DFT results

According to rev-vdW-DF2, *MoO₂(HCl)(NH) → *MoO₂(NH) + *HCl on β-Mo₂N(001) (Mo/N-terminated) (remark: this method puts whole depositions too far uphill) has a ΔEr (each adsorbed species calculated separately) of -0.12 eV. According to rev-vdW-DF2//r²SCAN+rVV10, the reaction O-H* + Hf(NMe2)4 → O-Hf(NMe2)3* + HNMe2 (Hf(NMe2)4 = tetrakis(dimethylamido)hafnium) at a full inhibitor layer of bis(dimethylamino)dimethylsilane (bound by SiMe2(NMe2)2 + H* → SiC4H12N* + C2H7N; 1.4 per nm²) on Cu₂O(100) with 5.6 bridging OH per 100 Å² (model for the native oxide on copper) (A = 1.43 nm² per cell) (remark: not checked against measurements) has a reaction energy to the adsorbed products, relative to the separated reactants of -1.12 eV and a reaction energy to the fully separated products, referenced to the separated reactants of -0.71 eV. According to rev-vdW-DF2//r²SCAN+rVV10, the reaction [C4H10O3P]* + MoOCl4 → Cl* + [C4H10O3P]MoOCl3* at a full inhibitor layer of butylphosphonic acid (bound by BuPO3H2 → PC4H10O3* + ½ H2; 5.4 per nm²), less one molecule per cell, on pristine W(110) (A = 1.48 nm² per cell) (remark: not checked against measurements; the reference layer relaxed to a lower form) has a reaction energy to the adsorbed products, relative to the separated reactants of -1.67 eV. At the optB88-vdW//rev-vdW-DF2 level, the reaction Co(acac)3* + H* → Co(acac)2* + Hacac* on Si-terminated CoSi2(111) (Hacac: acetylacetone (enol), acac: acetylacetonate) (remark: this method puts whole depositions too far uphill) shows a ΔEr (each adsorbed species calculated separately) of -0.60 eV. At the rev-vdW-DF2 level, the surface reaction SiCl₃CH₃_ads → CH₃_ads + SiCl₃_ads over Ni(111) (remark: not checked against measurements) shows a ΔEr (each adsorbed species calculated separately) of -0.67 eV. According to r²SCAN+rVV10//rev-vdW-DF2, NH₃* → NH₂* + H* on Mo(110) precovered with 7.1 NH/nm² (in-plane cell area 1.12 nm²) (remark: not checked against measurements; the layer rearranges into a lower form than its reference; the layer has a lower arrangement that the search missed; the search may have missed a lower arrangement of the layer) has a ΔEr (each adsorbed species calculated separately) of -0.94 eV. At the RPBE//rev-vdW-DF2 level, CCO* dissociation into CO* and C* on Ru(0001) (remark: not checked against measurements) shows a ΔEr (each adsorbed species calculated separately) of -0.59 eV. According to rev-vdW-DF2, the reaction Mo(OH)* + H* → Mo* + H2O* on Si-terminated hexagonal MoSi2(10-11) (remark: this method puts whole depositions too far uphill) has a ΔEr (each adsorbed species calculated separately) of 1.53 eV. At the HSE06-D3(BJ)//r²SCAN+rVV10 level, the reaction [C4H11O2Si]* + Ru(tmm)(CO)3 → [C4H11O2Si]Ru(tmm)(CO)2* + CO (Ru(tmm)(CO)3 = tricarbonyl(trimethylenemethane)ruthenium) at a full inhibitor layer of butyltrihydroxysilane (bound by Si(nBu)(OH)3 + H* → SiC4H11O2* + H2O; 2.8 per nm²), less one molecule per cell, on a-SiO₂ (4.1 OH/nm²) (A = 1.45 nm² per cell) (remark: not checked against measurements; one patch of a glass that a learned potential made; the slab has a lower form) shows a reaction energy to the adsorbed products, relative to the separated reactants of 0.77 eV and a reaction energy to the fully separated products, referenced to the separated reactants of 0.98 eV. At the HSE06-D3(BJ)//r²SCAN+rVV10 level, the ligand transfer O* + COF2 → O-COF* + F*, which hands F to a top In atom (originally bonded to 5 O) on clean (111) surface of bixbyite In₂O₃ (surface area of 1.78 nm² per cell) (remark: not checked against measurements; the ligand ends on another atom) shows a ΔE (separated reactants → product, best site) of -2.48 eV. At the optB88-vdW//r²SCAN+rVV10 level, the reaction PH2(tBu) → PH(tBu)* + H* (PH2(tBu) = (tert-butyl)phosphine) on amorphous Al2O3 with 7.2 OH per nm² (1.11 nm² cell) (remark: not checked against measurements; one patch of a glass that a learned potential made; the slab has a lower form) shows a reaction energy to the adsorbed products, relative to the separated reactants of 1.04 eV. At the optB88-vdW//rev-vdW-DF2 level, the SiH(a) → H(a) + Si(a) dissociation step on the Rh(211) facet (remark: not checked against measurements) shows a ΔEr (each adsorbed species calculated separately) of -0.33 eV. According to RPBE//rev-vdW-DF2, the surface step CH₂CC(O)CHCCC* + O* → CHCC(O)CHCCC* + OH* on the (211) face of iridium (remark: not checked against measurements) has a ΔEr (each adsorbed species calculated separately) of -0.13 eV. According to RPBE//rev-vdW-DF2, the reaction Al(CH3)2ClF* → Al(CH3)ClF* + CH3* on Al-terminated Al3Ti(110) (remark: this method puts whole depositions too far uphill) has a ΔEr (each adsorbed species calculated separately) of 0.05 eV. At the optB88-vdW//rev-vdW-DF2 level, the reaction Ta((CH3)3CN)(CH3NCH2)(N(CH3)2)2* → Ta((CH3)3CN)(N(CH3)2)2* + CH3NCH2* on Al-terminated Al3Ta(110) (remark: this method puts whole depositions too far uphill) shows a ΔEr (each adsorbed species calculated separately) of 0.30 eV. At the rev-vdW-DF2 level, the reaction CH2C(C)CH* → CH2CC* + CH* on Al-terminated RuAl(100) precovered with 1.9 tmm per nm² (1.07 nm² cell, tmm: trimethylenemethane) (remark: not checked against measurements) shows a ΔEr (each adsorbed species calculated separately) of 0.26 eV. At the rev-vdW-DF2 level, the reaction W((CH3)3CN)2(N(CH3)2)2* → W((CH3)3CN)2(CH3NCH2)(N(CH3)2)* + H* on Si-terminated tetragonal WSi2(112) (remark: this method puts whole depositions too far uphill) shows a ΔEr (each adsorbed species calculated separately) of -0.39 eV. At the optB88-vdW//rev-vdW-DF2 level, the elementary step CH₃C(CH₂)CH₂* → CH₃C(CH)CH₂* + H* at the Al/Ni-terminated (110) surface of NiAl (remark: not checked against measurements) shows a ΔEr (each adsorbed species calculated separately) of 0.26 eV. At the rev-vdW-DF2 level, SiHCl₂(ads) → SiCl₂(ads) + H(ads) on Si-terminated RhSi(011) (MnP type, axes b < a < c) (remark: not checked against measurements) shows a ΔEr (each adsorbed species calculated separately) of -0.15 eV. At the HSE06-D3(BJ)//r²SCAN+rVV10 level, the etch step (*N)SiF3 + HCl(g) → *NH + SiClF3(g) (HCl breaking the last Si-N back bond; once the site has reacted with 2 HF) on a-Si₃N₄ surface at coverages of 4.3 nm⁻² for NH₂ and 4.3 nm⁻² for NH (reacting Si initially has nearest neighbors F at 1.58, 1.58 and 1.58 Å and N at 1.67 Å and loses its bond to the one at 1.67 Å, 1.16 nm² cell) (remark: not checked against measurements; its edge-sharing tetrahedra may be unusually reactive; one patch of a glass that a learned potential made; one site of one small amorphous model; the surface is metastable, as it has a lower form) shows an E_rxn (non-interacting products minus non-interacting reactants) of 0.51 eV, an energy of the adsorbed products relative to the separated reactants of 0.12 eV and an E_des of the gaseous product of 0.40 eV. According to rev-vdW-DF2//r²SCAN+rVV10, the reaction Si(nPr)Cl3 → Si(nPr)Cl2* + Cl* (Si(nPr)Cl3 = trichloro(propyl)silane) on bare TiN(100) (1.16 nm² cell) (remark: not checked against measurements) has a reaction energy to the adsorbed products, relative to the separated reactants of -1.76 eV. At the optB88-vdW//rev-vdW-DF2 level, Al(C₂H₅)F₂* dissociation into AlF₂* and C₂H₅* on the Al/Ir-terminated IrAl(110) surface (remark: this method puts whole depositions too far uphill) shows a ΔEr (each adsorbed species calculated separately) of -0.06 eV. At the RPBE//rev-vdW-DF2 level, the reaction SiCl2F2* → SiCl2F* + F* on Si-terminated C49-TiSi2(021) (axes a < c < b) (remark: not checked against measurements) shows a ΔEr (each adsorbed species calculated separately) of -0.12 eV. According to r²SCAN+rVV10, the etch step Cl2(g) → 2 Cl (each on 1 Ni) (Cl2 breaking its Cl-Cl bond) on bare NiO(100) (1.38 nm² cell) (remark: not checked against measurements; no Hubbard U) has an energy of reaction, separated reactants to product of -1.74 eV.